r2SCAN meta-GGA predicts that a 2H-decorated Si vacancy near the Si4O5N2/Si(001) interface (d_int = 3.4 Å (in Si, from interface #1)) (remark: one site in one model; a nearby site is lower; a lower state of another sort isn't counted; a broken-symmetry spin state; not checked against measurements) has a binding energy (positive if bound) relative to 2 separate atoms of interstitial H 5.5 Å into the Si (Fermi level at the VBM of Si) of 3.66 eV and a binding energy (positive if bound) relative to 2 separate atoms of interstitial H 5.5 Å into the Si (Fermi level at mid-gap of Si) of 4.42 eV.